First-principles data

According to rev-vdW-DF2, a free-standing 2D crystal of GeSb2Se4 (both in-plane lattice constants changed by +0.75%) has an energy relative to the unstrained cell of 0.796 meV/atom and a mean in-plane stress, positive in tension of 0.830 N/m. According to MACE-MPA-0 (machine-learned potential), NiAuSn8 [C222, orthorhombic] (-1.5% strain applied along the [010] axis) has an energy relative to the unstrained cell of 0.995 meV/atom and a uniaxial stress, positive in tension of -0.856 GPa.